Calculated properties

MgBeO2 (space group Pna21) by r2SCAN meta-GGA -> density of states effective mass for electrons 0.44 m_e, N$_c$ at 300 K 7.2e+18 cm^-3, energy separation to the next conduction band 3.07 eV, hole effective mass 1.5 m_e, hole DOS effective mass 2.3 m_e, effective valence band density of states (300 K) 8.7e+19 cm^-3
Cu2MnSiSe4 (space group I-42m) by r2SCAN meta-GGA -> net magnetic moment μ 0.00 Bohr magnetons per atom